DFT results

formula & space group & functional & result \\
\hline
Zr3Nb2GaAl3 & P-3m1 & r²SCAN & ρ 6.09 g cm⁻³; E$_{hull}$ (compound itself excluded from the hull) 125 meV atom⁻¹; cohesion energy 5.23 eV per atom; density of states at the Fermi energy 0.76 per eV per atom \\
RuReBr$_{2}$Cl$_{4}$ & C2/m, No. 12 & r²SCAN & largest atom-resolved magnetic moment 1.61 Bohr magnetons; saturation magnetization 0.00 T; magnetic energy difference ΔE = E$_{other}$ − E$_{FM}$ (lowest-energy other order) -117 meV per magnetic atom \\
RbK2As7 & P-1 & r2SCAN+rVV10 & magnetic moment 0.0 μ_B/atom \\
LiSr$_{2}$F$_{4}$ & P-3m1, No. 164 & r²SCAN & formation energy per atom -3.6 eV per atom \\
Tl$_{4}$BaSe$_{3}$ & I4/mcm, No. 140 & HSE06+D3 & magnetic moment 0.0 μ_B/atom \\
LiZnAl$_{3}$P$_{4}$ & P-42m, No. 111 & r2SCANh & formation energy per atom -0.7 eV per atom \\
Li$_{8}$MgGe & R-3m, No. 166 & GGA-PBE & mean atomic volume 18 A^3/atom \\
CuFeO(AsO$_{4}$) & C2/c, No. 15 & HSE & formation energy per atom -1.3 eV per atom \\